DFT results

compound & space group & case & theory & remark & result \\
\hline
BaGaGe & P-6m2, hexagonal & on the lattice of BaAuGe & r²SCAN & - & average nearest-neighbor distance 2.905 angstrom; Ga-site bond length averaged over the 3 nearest neighbours 2.579 angstrom \\
Ca2NiRh3 & R-3m, rhombohedral & +2% uniaxial strain along [1-100], other dimensions held & r²SCAN & - & average nearest-neighbor distance 2.730 angstrom; shortest Rh nearest-neighbour distance 2.586 angstrom; longest center-to-vertex distance in the Rh coordination polyhedron 2.694 angstrom \\
NaSrAlF6 & P312 & - & HSE06 & doubtful: two programs disagree under PBEsol & average nearest-neighbor distance 1.936 angstrom; Al-site bond length averaged over the 6 nearest neighbours 1.818 angstrom \\
Bi2Sb2S3Te3 & R-3m & +4.5% shear strain between [1-100] and [0001] & r²SCAN+D3(BJ) & - & average nearest-neighbor distance 2.886 angstrom; shortest Te nearest-neighbour distance 2.948 angstrom; longest center-to-vertex distance in the Te coordination polyhedron 3.145 angstrom \\
Ga4AlP3Sb2 & R3m & on the lattice of Ga4AlAs3Sb2 & r²SCAN & - & average nearest-neighbor distance 2.476 angstrom; P-site bond length averaged over the 4 nearest neighbours 2.480 angstrom \\
AgZn4Al2 & C2/m & on the lattice of MgZn4Al2 & PBEsol & - & average nearest-neighbor distance 2.620 angstrom; Ag-site bond length averaged over the 20 nearest neighbours 3.245 angstrom \\
Ni2Pt7 & P-31m, trigonal & +2.4% biaxial strain in the (11-20) plane, other dimensions held & r²SCAN & - & average nearest-neighbor distance 2.705 angstrom; shortest Ni nearest-neighbour distance 2.697 angstrom; longest center-to-vertex distance in the Ni coordination polyhedron 2.823 angstrom \\
BGaTi & P-6m2, hexagonal & +1% biaxial strain in the (0001) plane, other dimensions held & PBEsol & - & average nearest-neighbor distance 2.250 angstrom; shortest Ti nearest-neighbour distance 2.645 angstrom; longest center-to-vertex distance in the Ti coordination polyhedron 2.645 angstrom \\
Pt5Ag3 & R-3m & on the lattice of Pt5Pd3 & r²SCAN & - & average nearest-neighbor distance 2.770 angstrom; Ag-site bond length averaged over the 12 nearest neighbours 2.775 angstrom \\
Ca2N2S & C2/c, monoclinic & +1.6% uniaxial strain along [010], other dimensions held & r²SCAN & - & average nearest-neighbor distance 2.001 angstrom; shortest Ca nearest-neighbour distance 2.361 angstrom; longest center-to-vertex distance in the Ca coordination polyhedron 2.952 angstrom \\
Cd3Mg & I4/mmm, tetragonal & on the lattice of MgAg3 & r²SCAN & - & average nearest-neighbor distance 2.907 angstrom; Cd-site bond length averaged over the 12 nearest neighbours 2.911 angstrom \\
Au4Pt & I4/m, tetragonal & +1.5% biaxial strain in the (100) plane, other dimensions held & r²SCAN & - & average nearest-neighbor distance 2.877 angstrom; shortest Pt nearest-neighbour distance 2.883 angstrom; longest center-to-vertex distance in the Pt coordination polyhedron 2.926 angstrom \\
CdS4Sn3 & P4/mmm, tetragonal & on the lattice of CdSn3Se4 & r²SCAN & - & average nearest-neighbor distance 2.785 angstrom; S-site bond length averaged over the 6 nearest neighbours 2.972 angstrom \\
S4SeSn5 & R-3m, rhombohedral & on the lattice of Pb5S4Se & r²SCAN & - & average nearest-neighbor distance 3.000 angstrom; Sn-site bond length averaged over the 6 nearest neighbours 3.007 angstrom \\
CGe3Si6 & Cm, monoclinic & +3% uniaxial strain along [001], other dimensions held & r²SCAN & - & average nearest-neighbor distance 2.239 angstrom; shortest C nearest-neighbour distance 2.033 angstrom; longest center-to-vertex distance in the C coordination polyhedron 2.183 angstrom \\
Hf2S (dihafnium sulfide) & P6_3/mmc, hexagonal & +2.4% uniaxial strain along [11-20], other dimensions held & r²SCAN & - & average nearest-neighbor distance 2.635 angstrom; shortest Hf nearest-neighbour distance 2.635 angstrom; longest center-to-vertex distance in the Hf coordination polyhedron 2.648 angstrom \\